Simulation summary

DD-PBE0 on HSE06 geometries predicts that Co on Si's site in zinc-blende SiGe (F-43m) (an ordered alloy, charge -2, spin 3/2, about Td symmetry, nucleus: Ge with 1 Co at 2.36 Å and 3 Si at 2.39 Å, 2.36 Å from the atom with the most spin, mean of 4 alike) (remark: the isotropic part lacks core polarization) has an a_iso(⁷³Ge) of -9.41 MHz and a ⁷³Ge axial hyperfine parameter b (defined by A∥ = a + 2b) of -0.74 MHz.
r2SCAN on HSE06 geometries gives the N_Ge-C_Ge associate in α-germanium (at the measured lattice, charge 0, spin 1/2, about C3v symmetry, nucleus: Ge with 4 Ge at 2.44 to 2.50 Å, 3.88 Å from the atom with the most spin, mean of 6 alike) (remark: the isotropic part lacks core polarization) an a_iso(⁷³Ge) of -3.95 MHz and a ⁷³Ge axial hyperfine parameter b (defined by A∥ = a + 2b) of -0.50 MHz.